Computed values

At the optB88-vdW//rev-vdW-DF2 level, *SiCl3F → *SiCl2F + *Cl on Mo3Si(110) (Si-terminated) (remark: the same calculation in rev-vdW-DF2 missed its lab check; DFT didn't follow the whole path) shows a barrier height from the adsorbed reactant to the transition state of 0.28 eV and a TS energy vs. gas-phase reactant of -0.24 eV.